DFT results

Compound; Symmetry; Case; Method; Result
Zr4SeS3; C2; -; SevenNet-0+D3(BJ) (machine-learned potential); "Voigt–Reuss–Hill shear modulus 49.65 GPa; aggregate Young's modulus Y (VRH) 132.9 GPa; largest normal-mode wavenumber at the simulation cell's Brillouin-zone center 319.2 1/cm; ΔE_mix vs. I41md ZrS and I41md ZrSe 6.541 meV per atom; polycrystalline Poisson's ratio ν (Hill average) 0.338; speed of sound (longitudinal, polycrystalline) 5.741 km/s"
trigonal NaRhS2; P-3m1; -; hybrid DFT (HSE06); calculated bandgap 2.1 eV
monoclinic Pt2Ni3B2(110); C2/m; thickness t = 8.4 Å; PET-OMat-S (machine-learned potential); E_surf 2.2 J m⁻²
monoclinic HfSi2; C2/c; Na substitutional on Si (Na_{Si}) (next to 4 Hf and 4 Si), 1 out of 20; DFT (PBEsol); density of states within about 0.4 eV of the Fermi energy 0.244 states/eV per atom
orthorhombic NaAgN2O4; Fdd2; neutral N monovacancy (V_{N}) (site 2 of 2), supercell of 32 atoms; WC; "total spin moment ms of the cell 1 μ_B; largest single-site spin moment (m_max) 0.489 μ_B"
rhombohedral SrBiO3; R-3; -; hybrid DFT (HSE06); calculated Eg (direct) 2.306 eV
rhombohedral Sc4Rh2AuCu; R-3m; -; DFT (r2SCAN); density of states within about 0.4 eV of the Fermi energy 0.573 states/eV per atom
trigonal Mg2CdZn3S6; P31m; -; MACE-MPA-0 (machine-learned potential); bulk elastic modulus 61 GPa
FeCoN2; P-4m2; -; DFT (PBEsol); "density of states within about 0.4 eV of the Fermi energy 0.604 states/eV per atom; ΔE_mix vs. F-43m CoN and F-43m FeN -23.18 meV per atom"
cubic Nb3Cr; Fm-3m; neutral Cr monovacancy (V_{Cr}), supercell of 32 atoms; DFT (r2SCAN); density of states within about 0.4 eV of the Fermi energy 1.190 states/eV per atom
rhombohedral La2CoMnO6(11-20); -; thickness t = 10.9 Å; DFT (PBEsol); net magnetization 0.5 μB per atom
trigonal MgZn5SeTe5; P3m1; neutral Mg self-interstitial (Mg_{i}), 36-atom supercell, referenced to the pure elements; PET-OMat-S (machine-learned potential); E_form 1.9 eV
trigonal TaMoCN; P-3m1; -; DFT-LDA; density of states within about 0.4 eV of the Fermi energy 0.299 states/eV per atom
tetragonal ReGaSi(110); P4/nmm; thickness t = 4.5 Å; DFT (PBEsol); E_surf 2.3 J m⁻²
CaPt2GaSi; P4/nmm; -; rev-vdW-DF2; density of states within about 0.2 eV of the Fermi energy 0.556 states/eV per atom
orthorhombic NbRh5; Cmmm; -; DFT (r2SCAN); "unit-cell parameter a 3.850 Å; unit-cell edge length b 11.51 Å; unit-cell parameter c 3.862 Å; ρ_calc 11.79 g/cm^3; avg. NN distance rNN 2.689 Å; shortest interatomic distance 2.686 Å"